formula & symmetry & case & functional & remark & result \\
\hline
LaCaNi4In2 & P-6m2 & - & GAM & doubtful: it relaxed to a cell whose proportions differ from the given one's by over 8% & average DOS within approximately ±0.2 eV of the Fermi level 0.753 states/eV per atom \\
TaTiC & P31m, no. 157 & - & PBEsol & - & average DOS within approximately ±0.2 eV of the Fermi level 0.709 states/eV per atom; Voigt–Reuss–Hill shear modulus 102.5 GPa; VRH-averaged elastic modulus E 268.1 GPa; elastic stiffness c11 372.6 GPa; elastic stiffness c12 170.2 GPa; elastic stiffness c13 160.0 GPa \\
Sr$_2$Au$_2$GeSi & P4mm, no. 99 & fixed Sr$_2$Rh$_2$GeSi cell & revTPSS & - & average DOS within approximately ±0.2 eV of the Fermi level 0.428 states/eV per atom \\
Sr$_2$Hg$_4$AlInSi$_2$ & C2, no. 5 & - & rMS-RPBEl & - & average DOS within approximately ±0.2 eV of the Fermi level 0.247 states/eV per atom \\
Ca$_4$AuGa & P4/mmm, no. 123 & fixed Sr$_4$AuGa cell & r2SCAN+SOC & - & average DOS within approximately ±0.2 eV of the Fermi level 0.728 states/eV per atom \\
tin carbide & Imm2, no. 44 & fixed GeC cell & PBEsol+D3(BJ) & - & average DOS within approximately ±0.2 eV of the Fermi level 0.139 states/eV per atom \\
NbCo2Cu & Fm-3m & +1.5% biaxial strain in the (001) plane & r2SCAN & - & average DOS within approximately ±0.2 eV of the Fermi level 0.345 states/eV per atom; average band velocity magnitude at E$_F$ 3.411 10⁵ m/s; energy difference ΔE with respect to the unstrained lattice 2.785 meV per atom; average in-plane stress (tensile positive) 2.719 GPa \\
SrPtGa$_3$ & I4mm, no. 107 & - & AM05 & - & average DOS within approximately ±0.2 eV of the Fermi level 0.412 states/eV per atom \\
Y$_2$NiZn & P4/mmm, no. 123 & fixed Y$_2$AuZn cell & optB86b-vdW & - & average DOS within approximately ±0.2 eV of the Fermi level 0.661 states/eV per atom; average band velocity magnitude at E$_F$ 4.527 10⁵ m/s \\
Mn$_3$Mo & Immm, no. 71 & - & r2SCAN & doubtful & average DOS within approximately ±0.2 eV of the Fermi level 0.628 states/eV per atom; average band velocity magnitude at E$_F$ 3.198 10⁵ m/s; spin polarisation near the Fermi level -26.27 %; highest spin moment of any atom 3.404 μB \\
orthorhombic osmium diboride & - & +2% equibiaxial strain in (001), other strain components zero & rev-vdW-DF2 & - & average DOS within approximately ±0.2 eV of the Fermi level 0.212 states/eV per atom \\
ZrPt$_2$S$_2$Te$_4$ & P3m1, no. 156 & 0.5 GPa & optPBE-vdW & - & average DOS within approximately ±0.2 eV of the Fermi level 0.457 states/eV per atom \\
Sr$_2$AlAu & Amm2, no. 38 & - & HSE06 & - & average DOS within approximately ±0.2 eV of the Fermi level 0.603 states/eV per atom; average band velocity magnitude at E$_F$ 4.949 10⁵ m/s \\
Zr$_2$SeS & Imma, no. 74 & - & AM05 & - & average DOS within approximately ±0.2 eV of the Fermi level 0.692 states/eV per atom \\
LaY$_2$NC$_2$ & P-3m1, no. 164 & +1% equibiaxial strain in (0001) & LDA & - & average DOS within approximately ±0.2 eV of the Fermi level 1.146 states/eV per atom; energy difference ΔE with respect to the unstrained lattice 2.272 meV per atom; average in-plane stress (tensile positive) 2.344 GPa \\
Ti3Pt2Au & P4/mmm & on the lattice of Sc3Pt2Au & revTPSS & - & average DOS within approximately ±0.2 eV of the Fermi level 1.354 states/eV per atom; spin polarisation near the Fermi level 31.77 %; highest spin moment of any atom 0.775 μB \\
Ag$_2$Te$_2$Se & C2/m, no. 12 & - & r2SCAN & - & average DOS within approximately ±0.2 eV of the Fermi level 0.535 states/eV per atom; Voigt–Reuss–Hill shear modulus 8.54 GPa; VRH-averaged elastic modulus E 24.39 GPa; Poisson's ratio from the Hill-averaged bulk and shear moduli 0.428; longitudinal sound speed in the polycrystalline material 3.123 km s⁻¹; transverse elastic wave velocity in the polycrystal 1.111 km s⁻¹ \\
RhIr2Mg3 & P4/mmm & on the lattice of RhNi2Mg3 & TPSS & - & average DOS within approximately ±0.2 eV of the Fermi level 0.695 states/eV per atom \\
α-titanium & P6$_3$/mmc, no. 194 & under uniaxial strain of +1% in the [11-20] direction, other dimensions fixed & HSE06 & - & average DOS within approximately ±0.2 eV of the Fermi level 0.571 states/eV per atom; average band velocity magnitude at E$_F$ 4.186 10⁵ m/s; energy difference ΔE with respect to the unstrained lattice 1.125 meV per atom; uniaxial stress σ (positive in tension) 1.951 GPa \\
ZrNb$_3$C$_2$P$_2$ & P3m1, no. 156 & - & PBEsol & - & average DOS within approximately ±0.2 eV of the Fermi level 0.247 states/eV per atom; Voigt–Reuss–Hill shear modulus 147.2 GPa; VRH-averaged elastic modulus E 363.3 GPa; elastic stiffness c11 374.5 GPa; elastic stiffness c12 121.5 GPa; elastic stiffness c13 165.3 GPa \\
Sr2CoAuO & P4/mmm & - & LDA & - & average DOS within approximately ±0.2 eV of the Fermi level 0.506 states/eV per atom; spin polarisation near the Fermi level -4.22 %; highest spin moment of any atom 0.775 μB \\
Co$_2$AlSi$_2$ & P-3m1, no. 164 & - & rMS-RPBEl & - & average DOS within approximately ±0.2 eV of the Fermi level 0.297 states/eV per atom \\
Pd$_2$CuAs & Fm-3m, no. 225 & - & vdW-DF & - & average DOS within approximately ±0.2 eV of the Fermi level 0.398 states/eV per atom; average band velocity magnitude at E$_F$ 6.662 10⁵ m/s \\
BaSrPtGa & R3m, no. 160 & 2 GPa & HSE03 & - & average DOS within approximately ±0.2 eV of the Fermi level 0.840 states/eV per atom; average band velocity magnitude at E$_F$ 3.738 10⁵ m/s \\
Y2PdAuAl4 & Amm2 & - & r2SCAN & - & average DOS within approximately ±0.2 eV of the Fermi level 0.239 states/eV per atom \\
Ti$_6$CuSn$_2$ & P-62m, no. 189 & - & HSEsol & - & average DOS within approximately ±0.2 eV of the Fermi level 0.678 states/eV per atom \\
cubic ReO3 & Pm-3m & +1.5% uniaxial strain along [111] & HSE06 & - & average DOS within approximately ±0.2 eV of the Fermi level 0.174 states/eV per atom; average band velocity magnitude at E$_F$ 10.82 10⁵ m/s \\
LuScZnIn & I4/mmm, no. 139 & +3% equibiaxial strain in (110) & r2SCAN+SOC & - & average DOS within approximately ±0.2 eV of the Fermi level 0.669 states/eV per atom; energy difference ΔE with respect to the unstrained lattice 10.50 meV per atom; average in-plane stress (tensile positive) 2.606 GPa \\
CaAu$_3$SnGe & P-6m2, no. 187 & - & mBEEF & - & average DOS within approximately ±0.2 eV of the Fermi level 0.422 states/eV per atom \\
Cd$_4$SnS$_5$ & I4/mmm, no. 139 & 1 GPa & HSE06 & - & average DOS within approximately ±0.2 eV of the Fermi level 0.063 states/eV per atom \\
ScHfS & P4/nmm, no. 129 & - & PBEsol+SOC & - & average DOS within approximately ±0.2 eV of the Fermi level 0.741 states/eV per atom \\
LaAl$_2$Si$_2$ & P-3m1, no. 164 & +2% equibiaxial strain in (0001) & PBEsol & - & average DOS within approximately ±0.2 eV of the Fermi level 0.382 states/eV per atom; energy difference ΔE with respect to the unstrained lattice 6.044 meV per atom; average in-plane stress (tensile positive) 2.211 GPa \\